Calculated properties

We ran SevenNet-l3i5+D3(BJ) (machine-learned potential) on a neutral O vacancy (site 5 of 5) in LaAs3O9 (C2221) (26-atom cell, from the pure elements) and found that its defect formation energy is 1.19 eV.

When NaLiAg₆I₈ (F4̄3m) is calculated with PBE+D3(BJ), the m_h* (harmonic average over directions) is 0.547 m_0.

When TaNbN2 (P321) is calculated with PET-OMAD-S (machine-learned potential), the enthalpy of formation is -1.31 eV per atom.

We ran WC on a Ti₂N₂O(0 1 0) slab (Cmc2₁) (6.0 Å thin film) and found that its ionization energy is 4.61 eV.